Simulation summary

compound; symmetry; system; functional; DOS near EF (about ±0.4 eV) [states/eV per atom]
tetragonal GaZn₂Ir₂; #127; Sn at the Zn position, 1 in 12; GGA-PBEsol; 0.328
TaIr5Al4; P4/mmm; Nb substituting for Ta, 1 in 4; HSE; 0.151
Ru3NiAl4; I4/mmm; -; HISS; 0.267
tetragonal Pt₈Mg; #139; -; r2SCAN+rVV10; 0.933